Computed values

| formula | case | theory | remark | d$_{NN}$(Y–C) [Å] | d(Y–C) for the 2nd closest C atom [Å] | 3rd to 4th shortest Y–C interatomic distance [Å] |
|---|---|---|---|---|---|---|
| diamond (carbon) | substitutional Y, charge state q = 0, spin S = 1/2 | HSE06 hybrid DFT | from a small supercell, whose images affect the defect strongly | 1.92 | 1.92 | 2.02 |